{"compound": "amorphous InGaZnO4 of low density (5.53 g/cm³)", "system": "Zn atom (bonded to 4 O at 1.94 to 1.98 Å), defect-free, quenched sample 6", "method": "r2SCAN with semicore states", "remark": "such values missed their lab check; a learned potential made the glass", "electric quadrupole interaction constant C_Q(⁶⁷Zn) [MHz]": -8.3}